Calculated properties

SrRe₂O₈ (#14) | HSE06, on the structure from r2SCAN | ε_∞ (HSE06) 2.55
Ti₂SiC MAX phase, wavelength: 532, thickness: 10 | GGA-PBEsol | minimum plasma energy over polarizations 4.33 eV | optical reflectance for 532 nm light 48 % | quasi-static Q_LSPR (−ε_1/ε_2) at 532 nm 0.00 | color coordinate L* 75 | a* (redness/greenness) 0.00 | CIE b* 1